Relaxed structures from a DFT study of a Ga dangling bond (backed by three N) near the interface of HfO2 on GaN(0001)

They can include metastable forms and reference structures, such as a clean host or a free molecule. Learned potentials proposed many of the starting structures, and made any amorphous part.

A reaction's end (Ga75H4Hf36N75O73), relaxed in r2SCAN:
263
Lattice="11.4785 0 0 -0.4415 11.47 0 0.3635 -0.1144 23.3649" pbc="T T T"
N 6.72 0.417 0.078
N 8.95 2.601 0.074
N 5.779 3.373 0.077
N 2.567 3.973 0.108
N 10.98 4.724 0.141
N 4.895 6.376 0.109
N 1.836 7.024 0.128
N 10.252 7.871 0.093
N 0.998 10.25 0.107
N 0.571 1.586 0.176
N 7.001 8.633 0.201
N 4.167 9.343 0.208
N 8.012 5.635 0.266
N 9.33 10.924 0.322
N 3.671 0.974 0.366
Ga 4.373 4.565 0.717
Ga 0.558 8.427 0.698
Ga 8.817 9.076 0.719
Ga 8.485 0.844 0.779
Ga 10.734 2.91 0.811
Ga 7.548 3.786 0.777
Ga 1.263 5.262 0.794
Ga 9.838 6.107 0.822
Ga 5.841 10.075 0.838
Ga 2.8 10.591 0.763
Ga 5.395 1.623 0.87
Ga 2.247 2.198 0.892
Ga 6.631 6.857 0.939
Ga 3.557 7.602 0.879
Ga -0.336 11.383 0.982
N 8.47 0.76 2.748
N 4.445 4.572 2.717
N 0.515 8.39 2.703
N 8.884 9.133 2.72
N 5.381 1.538 2.802
N 2.269 2.255 2.828
N 10.679 3.001 2.784
N 7.577 3.813 2.751
N 1.358 5.316 2.758
N 9.779 6.1 2.777
N 6.666 6.853 2.844
N 3.579 7.617 2.81
N 5.827 9.973 2.795
N 2.731 10.664 2.757
N -0.373 11.412 2.88
Ga 6.714 0.27 3.427
Ga 3.611 0.976 3.405
Ga 8.904 2.533 3.407
Ga 5.798 3.333 3.393
Ga 2.697 4.057 3.401
Ga 11.086 4.799 3.409
Ga 8.021 5.586 3.426
Ga 4.888 6.332 3.425
Ga 1.798 7.103 3.397
Ga 10.226 7.893 3.38
Ga 7.132 8.663 3.409
Ga 4.058 9.415 3.402
Ga 0.983 10.136 3.424
Ga 9.31 10.91 3.409
Ga 0.505 1.746 3.461
N 5.806 3.308 5.349
N 6.704 0.236 5.37
N 3.603 0.987 5.358
N 0.498 1.758 5.402
N 8.901 2.525 5.372
N 2.706 4.062 5.362
N 11.092 4.815 5.375
N 8.014 5.591 5.379
N 4.911 6.352 5.373
N 1.814 7.109 5.363
N 10.217 7.883 5.354
N 7.133 8.646 5.368
N 4.048 9.402 5.361
N 0.954 10.156 5.38
N 9.326 10.923 5.366
Ga 8.464 0.736 6.015
Ga 5.374 1.509 5.97
Ga 2.277 2.266 5.983
Ga 10.66 3.04 6.034
Ga 7.576 3.802 5.996
Ga 4.476 4.57 5.991
Ga 1.377 5.329 6.009
Ga 9.781 6.103 6.011
Ga 6.679 6.868 6.008
Ga 3.582 7.625 5.999
Ga 0.494 8.378 6.019
Ga 8.893 9.147 6.023
Ga 5.81 9.918 6.001
Ga 2.723 10.672 5.997
Ga 11.095 11.433 5.998
N 5.384 1.492 7.911
N 2.279 2.267 7.929
N 7.585 3.796 7.949
N 4.488 4.57 7.935
N 2.716 10.674 7.946
N 11.535 -0.019 7.954
N 8.467 0.721 7.97
N 10.67 3.045 8.009
N 1.379 5.331 7.979
N 9.775 6.101 7.977
N 6.675 6.873 7.971
N 3.577 7.624 7.964
N 0.485 8.38 7.979
N 8.892 9.154 7.984
N 5.803 9.909 7.952
Ga 3.618 0.999 8.539
Ga 5.806 3.272 8.535
Ga 2.727 4.046 8.55
Ga 6.69 0.214 8.588
Ga 0.532 1.748 8.599
Ga 8.891 2.502 8.587
Ga 11.093 4.845 8.643
Ga 8.001 5.593 8.587
Ga 4.904 6.353 8.598
Ga 1.817 7.118 8.612
Ga 7.125 8.661 8.639
Ga 4.043 9.407 8.597
Ga 0.94 10.18 8.568
Ga 9.352 10.926 8.645
Ga 10.194 7.879 8.651
N 6.697 0.2 10.536
N 3.641 1.006 10.464
N 5.812 3.253 10.461
N 2.762 4.035 10.488
N 7.976 5.585 10.538
N 0.932 10.195 10.504
N 0.563 1.762 10.575
N 8.891 2.48 10.559
N 4.877 6.354 10.566
N 1.795 7.115 10.598
N 10.181 7.878 10.613
N 7.114 8.678 10.594
N 4.028 9.414 10.554
N 9.375 10.932 10.611
N 11.101 4.855 10.657
Ga 2.369 2.265 11.133
Ga 10.67 3.026 11.08
Ga 7.546 3.781 11.056
Ga 4.525 4.527 11.126
Ga 1.466 5.276 11.143
Ga 6.666 6.893 11.149
Ga 0.463 8.447 11.127
Ga 2.705 10.716 11.086
Ga 8.438 0.666 11.176
Ga 5.394 1.491 11.164
Ga 3.563 7.655 11.196
Ga 11.576 -0.023 11.262
Ga 9.697 6.117 11.306
Ga 5.767 9.94 11.276
Ga 8.874 9.158 11.356
O 10.593 2.801 12.933
O 7.509 3.669 12.923
H 8.852 9.246 12.906
O 2.499 11.029 12.868
O 5.365 1.284 12.967
O 2.506 2.389 13.027
O 4.811 4.224 12.95
O 2.068 5.264 12.952
O 6.409 6.898 12.991
O 0.621 8.629 13.002
O 0.327 0.082 13.133
O 8.303 0.607 13.101
O 9.238 6.23 13.08
O 3.386 7.869 13.082
O 5.631 9.928 13.135
Hf 8.811 2.467 13.909
Hf 1.534 7.045 13.892
Hf 0.696 1.934 13.99
Hf 6.455 5.102 14.092
Hf 3.917 0.829 14.169
Hf 5.137 8.038 14.186
Hf 3.357 4.347 14.345
Hf 1.228 10.198 14.342
O 4.709 6.033 14.619
Hf 6.879 11.084 14.637
O 11.438 5.982 14.682
Hf 9.43 6.187 15.018
O 6.817 9.004 14.976
O 8.944 4.106 15.06
O 1.876 0.809 15.16
O 1.486 3.414 15.203
O 3.083 10.449 15.17
O 10.46 1.843 15.37
O 2.419 5.916 15.429
O 5.563 0.393 15.549
O 7.749 1.704 15.523
O 3.979 2.537 15.458
O 1.454 8.279 15.481
O 7.434 6.328 15.581
O 6.036 4.097 15.779
O 11.327 10.162 15.804
O 8.548 10.725 15.87
O 4.296 8.38 16.117
O 9.696 7.942 16.232
Hf 0.697 4.95 16.33
Hf 10.712 0.181 16.677
Hf 6.008 2.226 16.703
Hf 7.834 8.841 16.656
Hf 9.367 3.139 16.912
O 9.987 5.26 16.859
Hf 4.193 10.392 16.857
Hf 2.52 2.216 17.044
Hf 2.985 7.131 17.003
O 6.24 10.175 17.128
Hf -0.002 8.593 17.185
O 4.656 5.859 17.308
O 2.428 4.352 17.368
Hf 6.681 5.463 17.424
O 0.722 6.597 17.518
O 0.846 1.2 17.555
O 7.538 3.451 17.593
O 11.389 3.598 17.609
O 3.552 0.518 17.707
O 6.895 7.509 17.911
O 2.062 8.91 17.861
O 9.8 1.433 18.046
O 4.429 2.834 18.103
O 10.645 10.208 18.2
O 6.121 0.926 18.351
O 8.206 9.582 18.663
Hf 3.829 4.736 18.802
O 8.423 5.804 18.813
O 4.433 9.836 18.847
Hf 10.399 5.628 18.86
O 3.075 6.728 19.068
O 10.426 7.66 19.119
Hf 11.53 2.262 19.195
Hf 6.386 10.574 19.158
O 2.138 2.713 19.323
O 5.869 4.856 19.253
Hf 4.323 1.155 19.623
O 10.067 3.723 19.632
Hf 7.923 7.594 19.712
Hf 2.857 8.935 19.713
Hf 9.649 10.486 19.953
O 11.402 0.574 20.324
O 8.361 0.175 20.431
O 6.446 8.928 20.438
O 2.35 10.729 20.353
O 5.71 0.062 20.741
O 5.541 2.513 20.694
O 1.36 5.123 20.716
O 1.35 7.901 20.837
O 3.9 4.708 20.957
O 9.041 8.755 21.005
O 10.063 5.904 21.068
O 4.003 7.926 21.123
Hf 6.153 4.417 21.165
O 6.899 6.465 21.174
O 11.172 9.87 21.242
O 2.958 1.493 21.338
O 11.673 2.864 21.289
O 7.929 3.423 21.267
Hf 10.841 7.839 21.299
Hf 2.139 3.35 21.433
Hf 2.634 6.444 21.415
Hf 7.089 1.341 21.495
Hf 1.446 -0.051 21.62
Hf 9.985 3.929 21.667
Hf 5.785 8.028 22.055
H 8.273 5.759 22.639
H 3.988 0.963 22.712
H 9.797 10.812 22.675

A reaction's end (Ga75H4Hf36N75O73), relaxed in r2SCAN:
263
Lattice="11.4785 0 0 -0.4415 11.47 0 0.3635 -0.1144 23.3649" pbc="T T T"
N 6.722 0.414 0.081
N 8.951 2.596 0.073
N 5.782 3.365 0.078
N 2.57 3.968 0.108
N 10.982 4.721 0.142
N 4.899 6.37 0.105
N 1.839 7.021 0.127
N 10.254 7.869 0.094
N 1 10.248 0.106
N 0.572 1.581 0.174
N 7.003 8.63 0.2
N 4.17 9.34 0.208
N 8.015 5.63 0.264
N 9.331 10.921 0.323
N 3.673 0.97 0.364
Ga 4.375 4.559 0.716
Ga 0.561 8.424 0.696
Ga 8.819 9.073 0.72
Ga 8.486 0.84 0.781
Ga 10.735 2.905 0.809
Ga 7.55 3.781 0.777
Ga 1.267 5.258 0.791
Ga 9.84 6.105 0.822
Ga 5.845 10.072 0.84
Ga 2.803 10.587 0.761
Ga 5.397 1.616 0.874
Ga 2.249 2.193 0.89
Ga 6.634 6.855 0.936
Ga 3.561 7.597 0.878
Ga -0.335 11.379 0.982
N 8.474 0.755 2.75
N 4.45 4.567 2.716
N 0.52 8.386 2.702
N 8.888 9.129 2.721
N 5.386 1.532 2.805
N 2.273 2.249 2.827
N 10.682 2.993 2.781
N 7.582 3.808 2.75
N 1.365 5.31 2.753
N 9.783 6.095 2.777
N 6.671 6.851 2.841
N 3.587 7.613 2.808
N 5.833 9.969 2.796
N 2.737 10.659 2.755
N -0.371 11.407 2.878
Ga 6.719 0.265 3.432
Ga 3.615 0.971 3.405
Ga 8.908 2.527 3.409
Ga 5.802 3.328 3.393
Ga 2.703 4.051 3.398
Ga 11.092 4.791 3.4
Ga 8.023 5.582 3.422
Ga 4.896 6.327 3.425
Ga 1.807 7.096 3.388
Ga 10.23 7.89 3.379
Ga 7.137 8.659 3.412
Ga 4.065 9.411 3.402
Ga 0.988 10.135 3.419
Ga 9.313 10.905 3.412
Ga 0.509 1.739 3.461
N 5.811 3.304 5.348
N 6.711 0.231 5.376
N 3.609 0.984 5.356
N 0.504 1.748 5.402
N 8.906 2.517 5.375
N 2.715 4.056 5.359
N 11.104 4.803 5.363
N 8.014 5.586 5.373
N 4.924 6.348 5.373
N 1.829 7.1 5.352
N 10.225 7.878 5.356
N 7.142 8.643 5.37
N 4.058 9.399 5.363
N 0.962 10.158 5.373
N 9.33 10.917 5.368
Ga 8.472 0.727 6.027
Ga 5.379 1.506 5.969
Ga 2.282 2.26 5.982
Ga 10.667 3.03 6.03
Ga 7.58 3.798 5.994
Ga 4.483 4.568 5.991
Ga 1.385 5.323 6.001
Ga 9.787 6.085 5.985
Ga 6.689 6.87 6.018
Ga 3.595 7.621 5.996
Ga 0.516 8.376 5.992
Ga 8.897 9.145 6.032
Ga 5.82 9.912 6.013
Ga 2.731 10.67 5.994
Ga 11.095 11.426 6.007
N 5.386 1.494 7.909
N 2.28 2.264 7.928
N 7.589 3.796 7.946
N 4.494 4.572 7.935
N 9.785 6.068 7.946
N 0.523 8.377 7.947
N 2.724 10.674 7.942
N 11.53 -0.031 7.963
N 8.475 0.709 7.982
N 10.677 3.033 8.004
N 1.387 5.325 7.972
N 6.691 6.882 7.982
N 3.595 7.62 7.959
N 8.912 9.138 7.999
N 5.819 9.904 7.964
Ga 3.622 0.999 8.538
Ga 5.81 3.273 8.534
Ga 2.735 4.041 8.547
Ga 10.24 7.843 8.539
Ga 6.691 0.215 8.588
Ga 0.535 1.735 8.603
Ga 8.895 2.499 8.579
Ga 11.104 4.828 8.632
Ga 8.008 5.593 8.582
Ga 4.922 6.354 8.603
Ga 1.84 7.11 8.599
Ga 4.051 9.406 8.593
Ga 0.946 10.18 8.559
Ga 7.149 8.668 8.7
Ga 9.352 10.905 8.707
N 6.682 0.216 10.534
N 3.638 1.014 10.463
N 8.886 2.51 10.549
N 5.81 3.262 10.46
N 2.765 4.036 10.486
N 7.978 5.6 10.536
N 10.319 7.754 10.505
N 4 9.42 10.548
N 0.924 10.205 10.498
N 0.567 1.758 10.578
N 11.109 4.843 10.65
N 4.886 6.353 10.572
N 1.815 7.108 10.585
H 9.611 8.466 10.674
N 7.101 8.7 10.651
N 9.355 10.94 10.668
Ga 8.429 0.705 11.147
Ga 2.365 2.269 11.134
Ga 10.675 3.016 11.074
Ga 7.538 3.798 11.051
Ga 4.524 4.531 11.127
Ga 1.471 5.274 11.138
Ga 0.526 8.457 11.12
Ga 2.693 10.731 11.084
Ga 5.387 1.503 11.165
Ga 6.672 6.917 11.163
Ga 3.576 7.652 11.194
Ga 11.548 -0.027 11.27
Ga 9.7 6.072 11.304
Ga 5.728 9.952 11.261
Ga 8.522 9.444 12.135
O 10.59 2.809 12.93
O 7.51 3.704 12.92
O 2.492 11.035 12.868
O 5.353 1.297 12.968
O 2.499 2.399 13.03
O 4.801 4.227 12.954
O 2.055 5.268 12.951
O 6.405 6.906 13.01
O 0.612 8.629 12.991
O 0.325 0.084 13.144
O 8.265 0.659 13.087
O 9.266 6.29 13.067
O 3.373 7.872 13.078
O 5.607 9.937 13.133
Hf 8.806 2.491 13.907
Hf 1.522 7.047 13.894
Hf 0.689 1.937 13.991
Hf 6.433 5.109 14.1
Hf 3.914 0.832 14.173
Hf 5.116 8.044 14.193
Hf 3.34 4.346 14.344
Hf 1.223 10.205 14.344
O 4.69 6.037 14.622
Hf 6.877 11.096 14.628
O 11.429 5.984 14.683
Hf 9.422 6.207 15.017
O 6.778 9.019 14.994
O 8.937 4.127 15.057
O 1.875 0.814 15.162
O 1.476 3.416 15.208
O 3.08 10.45 15.17
O 10.452 1.854 15.369
O 2.406 5.92 15.429
O 7.747 1.722 15.524
O 3.974 2.543 15.459
O 1.439 8.287 15.477
O 5.563 0.396 15.552
O 7.426 6.338 15.582
O 6.027 4.105 15.79
O 11.32 10.173 15.806
O 8.534 10.736 15.87
O 4.28 8.381 16.126
O 9.685 7.955 16.23
Hf 0.687 4.956 16.331
Hf 10.701 0.19 16.678
Hf 6.005 2.23 16.708
Hf 7.818 8.851 16.66
Hf 9.358 3.149 16.908
O 9.978 5.275 16.856
Hf 4.189 10.394 16.861
Hf 2.516 2.22 17.046
Hf 2.973 7.127 17.011
O 6.231 10.178 17.146
Hf -0.01 8.601 17.186
O 4.648 5.865 17.314
O 2.421 4.359 17.369
Hf 6.675 5.469 17.428
O 0.718 6.604 17.516
O 0.835 1.213 17.55
O 7.534 3.458 17.598
O 11.373 3.616 17.619
O 3.547 0.522 17.708
O 6.891 7.514 17.915
O 2.053 8.913 17.864
O 9.791 1.444 18.044
O 4.423 2.837 18.105
O 10.638 10.217 18.2
O 6.118 0.934 18.357
O 8.203 9.588 18.666
Hf 3.823 4.736 18.804
O 8.418 5.806 18.815
Hf 10.393 5.628 18.861
O 4.424 9.85 18.856
O 3.066 6.73 19.075
O 10.418 7.663 19.118
Hf 11.523 2.269 19.198
Hf 6.383 10.581 19.169
O 2.129 2.721 19.323
O 5.864 4.86 19.255
Hf 4.321 1.155 19.627
O 10.06 3.727 19.641
Hf 7.923 7.598 19.713
Hf 2.851 8.942 19.716
Hf 9.644 10.492 19.956
O 11.399 0.578 20.322
O 8.359 0.182 20.435
O 6.444 8.93 20.44
O 2.345 10.736 20.355
O 5.707 0.068 20.749
O 5.538 2.518 20.697
O 1.353 5.126 20.719
O 1.345 7.907 20.84
O 3.894 4.711 20.958
O 9.038 8.76 21.007
O 10.059 5.909 21.07
O 4 7.931 21.123
Hf 6.149 4.423 21.167
O 6.9 6.468 21.172
O 11.168 9.875 21.244
O 2.956 1.498 21.337
O 11.669 2.865 21.292
O 7.925 3.429 21.271
Hf 10.838 7.842 21.3
Hf 2.135 3.353 21.435
Hf 2.63 6.447 21.411
Hf 7.087 1.35 21.502
Hf 1.441 -0.045 21.622
Hf 9.983 3.933 21.672
Hf 5.783 8.028 22.055
H 8.275 5.756 22.638
H 3.994 0.96 22.711
H 9.796 10.808 22.676

A reaction's end (Ga75H4Hf36N75O73), relaxed in HSE06:
263
Lattice="11.4785 0 0 -0.4415 11.47 0 0.3635 -0.1144 23.3649" pbc="T T T"
N 6.722 0.422 0.088
N 8.953 2.602 0.091
N 5.779 3.379 0.086
N 2.57 3.977 0.118
N 4.892 6.387 0.125
N 1.838 7.025 0.149
N 10.251 7.872 0.101
N 0.995 10.253 0.119
N 0.573 1.59 0.195
N 10.979 4.722 0.158
N 7 8.636 0.211
N 4.167 9.346 0.221
N 8.01 5.637 0.276
N 9.332 10.926 0.335
N 3.668 0.979 0.37
Ga 4.374 4.571 0.724
Ga 0.555 8.429 0.707
Ga 8.819 9.077 0.728
Ga 8.486 0.845 0.791
Ga 10.735 2.911 0.827
Ga 7.548 3.788 0.784
Ga 1.262 5.261 0.805
Ga 9.836 6.108 0.83
Ga 5.841 10.078 0.847
Ga 2.798 10.596 0.77
Ga 5.393 1.627 0.874
Ga 2.248 2.201 0.903
Ga 6.632 6.86 0.949
Ga 3.556 7.609 0.897
Ga -0.334 11.386 0.993
N 4.445 4.575 2.723
N 0.514 8.393 2.711
N 8.883 9.135 2.728
N 8.47 0.763 2.757
N 5.381 1.541 2.806
N 2.271 2.258 2.838
N 10.679 3.003 2.796
N 7.577 3.815 2.757
N 1.358 5.317 2.768
N 9.779 6.102 2.784
N 3.579 7.621 2.823
N 5.828 9.976 2.801
N 2.731 10.667 2.763
N 6.666 6.856 2.852
N -0.373 11.415 2.889
Ga 6.713 0.274 3.43
Ga 3.611 0.979 3.409
Ga 8.903 2.536 3.412
Ga 5.798 3.336 3.396
Ga 2.698 4.06 3.406
Ga 11.085 4.802 3.414
Ga 8.021 5.588 3.431
Ga 4.889 6.335 3.431
Ga 1.797 7.105 3.401
Ga 10.226 7.895 3.385
Ga 7.132 8.666 3.413
Ga 4.059 9.419 3.406
Ga 0.983 10.139 3.428
Ga 9.31 10.912 3.414
Ga 0.506 1.748 3.466
N 6.704 0.239 5.373
N 3.604 0.989 5.361
N 0.5 1.761 5.406
N 8.901 2.528 5.377
N 5.806 3.311 5.352
N 2.707 4.065 5.366
N 11.092 4.817 5.379
N 8.014 5.593 5.382
N 4.912 6.354 5.377
N 1.814 7.111 5.366
N 10.217 7.886 5.356
N 7.133 8.648 5.37
N 4.049 9.405 5.365
N 0.956 10.158 5.382
N 9.326 10.926 5.369
Ga 8.464 0.738 6.014
Ga 5.374 1.512 5.97
Ga 2.278 2.268 5.982
Ga 10.661 3.042 6.033
Ga 7.576 3.805 5.996
Ga 4.476 4.572 5.992
Ga 1.378 5.332 6.008
Ga 9.781 6.106 6.011
Ga 6.68 6.871 6.007
Ga 3.583 7.628 5.999
Ga 0.495 8.381 6.017
Ga 8.893 9.149 6.022
Ga 5.81 9.921 6.001
Ga 2.724 10.675 5.997
Ga 11.096 11.435 5.997
N 5.384 1.495 7.911
N 2.28 2.269 7.928
N 7.585 3.8 7.949
N 4.489 4.572 7.936
N 2.718 10.677 7.945
N 11.537 -0.017 7.95
N 8.467 0.724 7.968
N 10.67 3.047 8.007
N 1.38 5.333 7.976
N 9.776 6.103 7.975
N 6.676 6.875 7.969
N 3.579 7.627 7.962
N 0.487 8.383 7.976
N 8.892 9.156 7.98
N 5.803 9.912 7.95
Ga 3.619 1.001 8.536
Ga 5.807 3.274 8.534
Ga 2.727 4.048 8.544
Ga 6.69 0.217 8.583
Ga 0.532 1.75 8.591
Ga 8.891 2.505 8.582
Ga 11.094 4.847 8.636
Ga 8.002 5.596 8.583
Ga 4.906 6.356 8.593
Ga 1.819 7.121 8.605
Ga 10.196 7.882 8.643
Ga 7.126 8.662 8.632
Ga 4.044 9.41 8.594
Ga 0.941 10.183 8.562
Ga 9.354 10.928 8.636
N 6.698 0.201 10.529
N 3.641 1.01 10.46
N 5.813 3.254 10.46
N 2.761 4.038 10.481
N 7.978 5.588 10.534
N 4.028 9.417 10.55
N 0.935 10.198 10.497
N 0.564 1.765 10.566
N 8.89 2.484 10.553
N 11.102 4.856 10.648
N 4.878 6.355 10.56
N 1.797 7.118 10.588
N 10.187 7.881 10.601
N 7.114 8.676 10.586
N 9.378 10.936 10.6
Ga 2.367 2.268 11.123
Ga 10.672 3.027 11.068
Ga 7.547 3.785 11.051
Ga 4.523 4.528 11.115
Ga 1.465 5.28 11.13
Ga 6.666 6.893 11.144
Ga 0.468 8.45 11.118
Ga 2.706 10.719 11.081
Ga 11.579 -0.02 11.249
Ga 8.44 0.668 11.162
Ga 5.394 1.491 11.16
Ga 3.564 7.656 11.188
Ga 9.701 6.122 11.294
Ga 8.878 9.16 11.335
Ga 5.77 9.939 11.265
O 10.594 2.788 12.917
O 7.511 3.681 12.921
O 4.792 4.223 12.942
O 2.051 5.272 12.944
H 8.854 9.252 12.891
O 2.501 11.029 12.864
O 5.362 1.272 12.962
O 2.496 2.396 13.019
O 6.405 6.89 12.986
O 0.634 8.629 12.991
O 0.333 0.085 13.12
O 8.305 0.609 13.085
O 9.268 6.244 13.069
O 3.392 7.864 13.074
O 5.645 9.919 13.126
Hf 8.812 2.468 13.895
Hf 1.535 7.05 13.892
Hf 0.693 1.933 13.982
Hf 6.427 5.095 14.086
Hf 3.915 0.827 14.168
Hf 5.14 8.037 14.181
Hf 3.334 4.343 14.332
Hf 1.226 10.205 14.333
O 4.699 6.032 14.612
Hf 6.876 11.086 14.613
O 11.441 5.994 14.691
O 8.991 4.096 15.046
Hf 9.43 6.189 15.005
O 6.81 9.011 14.985
O 1.874 0.811 15.147
O 1.478 3.417 15.198
O 3.078 10.461 15.17
O 10.458 1.836 15.36
O 2.415 5.915 15.423
O 5.567 0.384 15.547
O 7.739 1.707 15.495
O 3.971 2.532 15.451
O 1.447 8.289 15.473
O 7.433 6.287 15.557
O 6.022 4.088 15.778
O 11.325 10.168 15.797
O 8.537 10.74 15.87
O 4.285 8.382 16.106
O 9.687 7.947 16.223
Hf 0.697 4.956 16.33
Hf 10.718 0.185 16.677
Hf 6.017 2.222 16.697
Hf 7.839 8.874 16.663
Hf 9.379 3.145 16.894
O 9.978 5.271 16.857
Hf 4.189 10.387 16.859
Hf 2.53 2.218 17.043
Hf 2.984 7.125 17.004
O 6.228 10.163 17.149
Hf -0.002 8.589 17.166
O 4.657 5.864 17.317
O 2.433 4.349 17.358
Hf 6.682 5.459 17.413
O 0.845 1.22 17.547
O 0.736 6.603 17.5
O 7.546 3.449 17.57
O 11.373 3.623 17.624
O 3.55 0.519 17.711
O 6.923 7.499 17.889
O 2.065 8.897 17.862
O 9.808 1.447 18.032
O 4.427 2.826 18.102
O 10.631 10.201 18.186
O 6.116 0.92 18.349
O 8.198 9.578 18.674
Hf 3.83 4.732 18.802
O 8.41 5.792 18.83
Hf 10.375 5.617 18.864
O 4.417 9.848 18.854
O 3.07 6.717 19.072
O 10.44 7.643 19.12
Hf 11.531 2.265 19.198
O 5.87 4.841 19.243
Hf 6.377 10.566 19.171
O 2.13 2.742 19.331
Hf 4.341 1.149 19.616
O 10.075 3.721 19.654
Hf 7.906 7.59 19.713
Hf 2.853 8.917 19.719
Hf 9.65 10.477 19.951
O 11.408 0.562 20.307
O 8.364 0.165 20.434
O 6.436 8.91 20.436
O 2.336 10.697 20.372
O 5.721 0.062 20.741
O 5.555 2.503 20.696
O 1.367 5.116 20.781
O 1.355 7.888 20.855
O 3.911 4.702 20.956
O 9.041 8.737 20.991
O 10.069 5.897 21.075
O 4.002 7.922 21.133
Hf 6.162 4.406 21.152
O 6.887 6.459 21.182
O 11.158 9.865 21.25
O 2.957 1.475 21.327
O 11.677 2.845 21.297
O 7.936 3.409 21.282
Hf 10.842 7.829 21.298
Hf 2.142 3.34 21.439
Hf 2.643 6.437 21.443
Hf 7.1 1.338 21.5
Hf 1.443 -0.06 21.618
Hf 10.001 3.923 21.683
Hf 5.781 8.022 22.069
H 3.977 0.97 22.719
H 8.271 5.759 22.651
H 9.803 10.809 22.691
